Simulation summary

Q: What does LAK on r2SCAN geometries give for an O atom (bonded to 2 In and 2 Zn at 1.95 to 2.29 Å) in amorphous indium zinc oxide with an atomic In:Zn ratio of 1:2 (defect-free, quenched sample 6) (remark: such values missed their lab check; a learned potential made the glass)?
A: The quadrupole coupling C_Q of ¹⁷O is -1.67 MHz.

Task: estimate the r2SCAN on HSE06 geometries result for a Se dopant on an O site in monoclinic hafnium(IV) oxide in P21/c (charge -1, spin 1/2, on the O site with 3 Hf at a mean 2.08 Å, about C1 symmetry, nucleus: Se with 4 Hf at 2.45 to 2.96 Å and 3 O at 2.66 to 2.78 Å, part of the defect, 2.47 Å from the atom with the most spin).
Answer: net spin on the atom (in its Voronoi cell) 0.011 electrons

Q: What does DD-PBE0 give for oxygen interstitial in melt-quenched amorphous InGaZnO4 (270 K/ps) (at a site where it rests at charge 0 as a peroxide ion, with O bonded to Zn at 2.01 Å, Zn at 2.05 Å, In at 2.34 Å, and O bonded to Zn at 2.06 Å, Ga at 2.14 Å) (remark: a learned potential made the glass; not checked against measurements, and a related check on crystals missed; a single hole may be bound too weakly; one site in one model; includes a lasting rearrangement of the glass; a lower form of another sort isn't counted)?
A: The effective correlation energy U is -0.93 eV.

Task: estimate the ωB97M-V/SMD//B3LYP-D4 result for the aqueous cleavage of the Si-Si bond of Si(OH)2-Si on an edge of a ten-atom cage cut from silicon and capped with H, as on a (100) face (a cluster model of silicon) by acid hydrolysis with H3O⁺ (3 further explicit waters, etchant at 1 mol/L, direct path with no adduct) (remark: this method missed its lab check; probably too high, as the hydronium must stay beside the bond).
Answer: Gibbs energy barrier at 25 °C (largest rise from the reactants or any minimum reached first) 120.3 kJ/mol, log10 of the Eyring rate per bond in s⁻¹ (25 °C, 1 mol/L of etchant) -8.3 and log10 of the second-order Eyring rate constant per bond in L mol⁻¹ s⁻¹ (25 °C, dilute limit) -8.3

Q: What does r²SCAN give for an H atom (of a hydroxyl; nearest O at 0.978 and 2.09 Å; its O has In at 2.19 Å (which has 5 O), In at 2.28 Å (6 O), In at 2.32 Å (5 O)) at interstitial H (charge -1; as a hydroxyl; nearest metals In at 2.4 Å, In at 2.7 Å, In at 2.7 Å, In at 3.3 Å and In at 3.4 Å) in amorphous indium zinc oxide with an atomic In:Zn ratio of 2:1 (remark: such values missed their lab check, which had only other elements; a learned potential made the glass; it may ionize in a larger cell; metals trap two of the electrons, and in HSE06 such forms are almost never as stable as charge +1)?
A: The quadrupole coupling C_Q of ²H is 0.263 MHz and the field-gradient asymmetry η is 0.04.

Task: estimate the RPBE//rev-vdW-DF2 result for the surface step Al(CH3O)(CH3)* → Al(CH3O)* + CH3* on Al-terminated ZrAl3(110) with the D0₂₃ structure (remark: this method puts whole depositions too far uphill).
Answer: reaction energy (each species adsorbed separately) 0.78 eV

Task: estimate the HSE06 result for H in an interstitial position in zircon (ZrSiO4) (charge 0, spin 1/2, about C1 symmetry, nucleus: O with 1 Si at 1.61 Å and 2 Zr at 2.16 to 2.19 Å, 2.16 Å from the atom with the most spin) (remark: this charge is never the stable one; the sign means little, as η is near 1).
Answer: quadrupole coupling eQVzz/h of ¹⁷O -2.81 MHz and field-gradient asymmetry η 0.95

Q: What does rev-vdW-DF2//r2SCAN+rVV10 give for ZnEt2 adsorbed on GaAs(100)-(2×2), ending in As-S pairs (coverage 0.78 per nm², reacted: split into ZnC2H5 (on As and S) and C2H5 (on As), 1 Zn-C bond opened) (remark: not checked against measurements; other products may be lower)?
A: The reactive adsorption energy from the gas (negative if exothermic) is -1.96 eV.